Simulation summary

When InGa5P6 [Pmm2] (+1.5% shear strain between [100] and [010]) is calculated with r²SCAN, the calculated band gap is 1.73 eV. We ran MS0 on PbSnS2 [Amm2] and found that its calculated band gap is 0.65 eV. Experiment gives PbSnS2 (Pnma) an optical gap of 1.05 eV.